{"compound": "amorphous Cu59Zr41 alloy", "method": "DFT-r2SCAN", "remark": "a learned potential made the glass; this method failed its lab check", "κ_total(600 K) [W m⁻¹ K⁻¹]": 9.51}
{"compound": "a-Ge30As6Te64", "method": "r2SCAN+rVV10", "remark": "a learned potential made the glass; this method failed its lab check; its conductivities tend to be low", "kAF (T = 600 K) [W m⁻¹ K⁻¹]": 0.135}